Computed values

gas-phase reaction MoH2Cp2 + Si(OOH)(OSiH3)3 → MoH(OOSi(OSiH3)3)Cp2 + H2, second reactant: a molecular model of a hydroperoxide; surface modeled: silica; r2SCAN-D4//ωB97X-D3(BJ) (remark: not checked against measurements; another of the model's groups binds in the highest saddle, which may lie too low); ΔH‡ (298 K, singlet path, vs. separated reactants): 113.3 kJ/mol
alpha-Al2O3, carbon on the aluminum site complexed with gallium on the aluminum site (C_Al–Ga_Al), charge 0, spin 1/2, about C1 symmetry, nucleus: C with 3 O at 1.38 to 1.39 Å, part of the defect and with the most spin; r2SCAN on HSE06 geometries (remark: this charge is never the stable one); N↑ − N↓ in the atom's Voronoi cell: 0.677 electrons